rock salt AlN with Ca on 16.7% of the cation sites and Sn on 16.7% of the cation sites, stress-free, one quasi-random Al32Ca8Sn8N48 cell by r2SCAN+rVV10 → crystal volume per cation-sublattice site 20.07 Å3
monoclinic P21/c ZrO<sub>2</sub> with 12.5% cation-site Sc doping and 3.12% of O sites vacant for charge compensation, Zr<sub>28</sub>Sc<sub>4</sub>O<sub>62</sub> SQS supercell, one configuration, matched to the polar phase's (001) plane at +2% biaxial strain, own lowest-energy orientation by r2SCAN+rVV10 → crystal volume per cation-sublattice site 35.08 Å3, mean of the two in-plane normal stresses (positive in tension) -0.1 GPa
polar orthorhombic Hf<sub>0.75</sub>Zr<sub>0.25</sub>O<sub>2</sub> (space group 29) with a cation-site Ti fraction of 3.12%, fully relaxed, one Hf<sub>23</sub>Zr<sub>8</sub>TiO<sub>64</sub> SQS, uniform shift-across (SA) switching path through Pbcm, O passing through the cation planes by r2SCAN+rVV10 → volume per cation site at the transition state 32.35 Å3, theoretical band gap E<sub>g</sub> (at the transition state) 3.58 eV
La-doped antipolar orthorhombic Pbca Hf<sub>0.5</sub>Zr<sub>0.5</sub>O<sub>2</sub> with 12.5% La on the cation sites and 3.12% charge-compensating O vacancies on the O sites, Hf<sub>14</sub>Zr<sub>14</sub>La<sub>4</sub>O<sub>62</sub> SQS supercell, one configuration, matched to the polar phase's (111) plane at 0% biaxial strain, own lowest-energy orientation by r2SCAN+rVV10 → crystal volume per cation-sublattice site 34.73 Å3, mean of the two in-plane normal stresses (positive in tension) 0.5 GPa
layered hexagonal (held flat) Al0.75Sc0.25N with Mg on 2.08% of the cation sites and Si on 2.08% of the cation sites, stress-free, one quasi-random Al34Sc12SiMgN48 cell by r2SCAN+rVV10 → crystal volume per cation-sublattice site 21.20 Å3, lattice constant ratio (c/a) 1.249
polar orthorhombic HfO<sub>2</sub> (space group Pca2_1) with 6.25% of the cations replaced by Ba and 6.25% by W, zero stress, single Hf<sub>28</sub>Ba<sub>2</sub>W<sub>2</sub>O<sub>64</sub> SQS cell, homogeneous polarization switching with polar and spacer layers interchanged by r2SCAN+rVV10 (remark: another path to the same state is lower) → volume per cation site at the transition state 35.39 Å3, theoretical band gap E<sub>g</sub> (at the transition state) 3.02 eV
wurtzite-structure Al<sub>0.75</sub>Sc<sub>0.25</sub>N containing 4.17 at.% magnesium and 4.17 at.% silicon relative to total cations, zero external stress, single Al<sub>32</sub>Sc<sub>12</sub>Si<sub>2</sub>Mg<sub>2</sub>N<sub>48</sub> SQS cell, lowest-lying free (unconstrained) switching path found, 48-f.u. cell by r2SCAN+rVV10 → volume per cation site at the transition state 22.69 Å3, c/a (TS) 1.527, theoretical band gap E<sub>g</sub> (at the transition state) 3.14 eV
ZrO<sub>2</sub> (polar orthorhombic Pca2₁) doped with Mg on 6.25% of the cation sublattice and charge-balanced by vacancies on 3.12% of O sites, (111) film, 0% biaxial strain, Zr<sub>30</sub>Mg<sub>2</sub>O<sub>62</sub> SQS cell, homogeneous polarization switching via the tetragonal phase by r2SCAN+rVV10 (remark: the tetragonal structure is distorted) → volume per cation site at the transition state 33.84 Å3, theoretical band gap E<sub>g</sub> (at the transition state) 4.37 eV
polar orthorhombic (Pca21) Hf0.5Zr0.5O2 with Li on 6.25% of the cation sites and compensating vacancies on 4.69% of the O sites, stress-free, one quasi-random Hf15Zr15Li2O61 cell, lowest unconstrained path found for polarization reversal in 32 formula units by r2SCAN+rVV10 (remark: the polar phase is strongly distorted) → volume per cation site at the transition state 33.51 Å3, theoretical band gap E<sub>g</sub> (at the transition state) 4.39 eV
antipolar Pbca phase of ZrO<sub>2</sub> with 3.12% of anion sites occupied by N and 1.56% of O sites left vacant for charge compensation, Zr<sub>32</sub>O<sub>61</sub>N<sub>2</sub> cell, energetically most favorable orientation of this phase when held to the polar phase's (001) plane at +2% equibiaxial strain by r2SCAN+rVV10 → crystal volume per cation-sublattice site 34.44 Å3, mean of the two in-plane normal stresses (positive in tension) 6.6 GPa
zinc blende Zn0.67Mg0.33O with La on 12.5% of the cation sites and compensating vacancies on 6.25% of the cation sites, stress-free, one quasi-random Zn23Mg16La6O48 cell by r2SCAN+rVV10 → crystal volume per cation-sublattice site 24.59 Å3
polar orthorhombic ZrO<sub>2</sub> (space group 29) with a cation-site Ce fraction of 6.25%, film orientation (001), +3% biaxial strain, single quasi-random Zr<sub>30</sub>Ce<sub>2</sub>O<sub>64</sub> supercell, lowest unconstrained path located for switching 32 formula units by r2SCAN+rVV10 → volume per cation site at the transition state 36.03 Å3, theoretical band gap E<sub>g</sub> (at the transition state) 2.31 eV